Computed values

HSE06 ΔSCF on r2SCAN+rVV10 geometries run on α-cristobalite SiO2(101) with 4.9 single silanols per nm², C atom (in C6H19HfInN3O2; bonded to 3 H and N; 1.3 Å above the adsorbate-free surface's top heavy atom) of the adsorbed product of the step In-O-H* + Hf(NMe2)4 → In-O-Hf(NMe2)3* + HNMe2 (earlier: InMe3 binds at O-H and loses Me as CH4, then H2O replaces the grafted group's Me with OH, releasing CH4 (twice)), coverage 0.61 per nm² (remark: not checked against measurements; the product may have lower forms) finished: core-level shift (CLS) of C 1s referenced to the C atom with 3 H and one N as nearest neighbors in an isolated Hf(NMe2)4 molecule = -0.09 eV
PBEsol ΔSCF on r2SCAN+rVV10 geometries run on clean Rh(111) surface, C atom (bonded to 2 H and 2 C) of intact adsorbed EtCOOH, at a coverage of 1.01/nm² (remark: not checked against measurements; the hole is probably overscreened in this small cell; a charge-transfer final state, so the main line may lie higher) finished: core-level C 1s binding-energy shift (relative to C bonded to 2 H and 2 C in gaseous EtCOOH, after adding the adsorbate-free surface's work function) = -0.47 eV
r2SCAN ΔSCF run on sinoite (disilicon dinitride oxide), O vacancy adjacent to a C substitutional on N, charge +1, atom: C with 3 Si at 1.67 to 1.77 Å, part of the defect (remark: such values missed their lab check) finished: C 1s BE shift referenced to the carbon-on-nitrogen defect with charge -1 = 2.10 eV, C 1s initial-state CLS vs. C_N (q = -1) = 2.25 eV, final-state component of the C 1s CLS (vs. C_N with q = -1) = -0.15 eV
r2SCAN ΔSCF on r2SCAN+rVV10 geometries run on bare Si(100), with buckled dimers (p(2×2)), C atom (bonded to H, 2 C and Pt) of intact adsorbed Pt(MeCp)Me3, coverage 0.85 per nm² (remark: not checked against measurements; partly dissociated, with a bond stretched by over 18%; at best metastable, as a reacted form is lower; less sure, as electrons probably drifted into a level that the hole pulls down) finished: core-level C 1s binding-energy shift (relative to C bonded to H, 2 C and Pt in gaseous Pt(MeCp)Me3, 1.41, 1.43 and 2.33 Å from its heavy neighbours) = -0.84 eV, final-state (screening) part of the C 1s shift (relative to C bonded to H, 2 C and Pt in gaseous Pt(MeCp)Me3, 1.41, 1.43 and 2.33 Å from its heavy neighbours) = -1.70 eV
RPBE ΔSCF on r2SCAN+rVV10 geometries run on (110) surface of molybdenum with a 2×1 superstructure of oxygen in threefold hollows at half-monolayer coverage, C atom (in C2H6N; bonded to 3 H and N; one of 2 alike) of reacted ZrCp(NMe2)3 (split into C9H17N2Zr (on Mo and O) and C2H6N (on Mo)), at a coverage of 0.89/nm² (remark: not checked against measurements; other products may be lower) finished: C 1s binding energy shift relative to C bonded to 3 H and N in gas-phase CpZr(NMe2)3, with the work function of the adsorbate-free surface added = -0.62 eV
PBEsol ΔSCF on r2SCAN+rVV10 geometries run on Ir(111) with one fcc-bound O atom per four top-layer Ir atoms (2×2 periodicity), C atom (bonded to 2 H, and to 3 Ir of the surface) of intact adsorbed CH2, at a coverage of 0.98/nm² (remark: not checked against measurements; partly dissociated, with a bond stretched by over 18%; at best metastable, as a reacted form is lower) finished: C 1s binding energy shift relative to C bonded to 4 H in gas-phase CH4, with the work function of the adsorbate-free surface added = -0.68 eV
PBEsol ΔSCF on r2SCAN+rVV10 geometries run on clean (010) face of orthorhombic NiSi (Pnma, shortest axis b), C atom (bonded to H and 2 C, and to Ni of the surface; one of 2 alike) of intact adsorbed benzene, at a coverage of 0.89/nm² (remark: not checked against measurements; the thin slab distorts; the surface is metastable, as it has a lower form) finished: core-level C 1s binding-energy shift (relative to C bonded to H and 2 C in gaseous C6H6, after adding the adsorbate-free surface's work function) = -1.12 eV
PBEsol ΔSCF on r2SCAN+rVV10 geometries run on bare RuAl(110), C atom (in C8H10O2Ru; bonded to 3 H and C; one of 2 alike) of reacted tricarbonyl(2,3-dimethylbutadiene)ruthenium (split into C8H10O2Ru (on Al and Ru) and CO (on Ru)), coverage 1.00 per nm² (remark: not checked against measurements; other products may be lower; a charge-transfer final state, so the main line may lie higher) finished: core-level C 1s binding-energy shift (relative to C bonded to 3 H and C in gaseous Ru(dmbd)(CO)3, after adding the adsorbate-free surface's work function) = -1.46 eV